DFT results

BiYK2S4 in #10 by PBEsol => bulk modulus K 45 GPa
InGeBi in #8 by PBEsol => bulk modulus K 51 GPa
Ni2PtCu5 in #139 by SevenNet-l3i5 (machine-learned potential) => bulk modulus K 170 GPa
AlW5N6 in #156 by r²SCAN => bulk modulus K 297 GPa
Ti4GeC2P in #187 by PET-MAD-S 1.6 (machine-learned potential) => bulk modulus K 154 GPa
ordered YSc0.5Al0.5N2 in #47 by PET-MAD-S 1.6 (machine-learned potential) => bulk modulus K 173 GPa
Mn2Zn5Ga in Pbam by r²SCAN => bulk modulus K 102 GPa
Ni5Pt2Co in #65 by PET-OMat-S (machine-learned potential) => bulk modulus K 193 GPa